[r2SCAN+D3(BJ)] Hf2TaS5Te (space group P3m1), P at the S position (site 4 of 5), substitution level 1/20: density of states within about 0.4 eV of the Fermi level = 0.358 states/eV per atom
[r2SCAN+SOC] YHfCu4 (space group P4/mmm) (remark: doubtful: it includes the strain energy of another functional's geometry): energy of formation = -0.14 eV/atom
[AM05] Pd2Si (space group Fm-3m), Ga substituting for Si, 1 in 8 (remark: doubtful: it includes the strain energy of another functional's geometry): substitution energy = 0.31 eV
[r2SCAN+D3(BJ)] Ga3AlNAs3 (space group Pmm2), neutral antisite Ga on the Al sublattice, supercell size: 32 atoms, reference: pure elements: defect formation energy = 0.96 eV